First-principles data

## single interstitial Ir atom in a-Al$_{2}$SiO$_{5}$, for q = -1, averaged over cells with only the lowest-energy site of each counted
r2SCAN results
remark: this method missed its lab check; a learned potential made the glass
d$_{NN}$ of Ir: 2.05 Å

## an extra Ir atom in amorphous SiOCN with 11% H, charge +3, mean over cells' lowest sites
r2SCAN results
remark: this method missed its lab check; the glass is a bond-switching model; charge or spin leaves the guest in some cells
d$_{NN}$ of Ir: 1.99 Å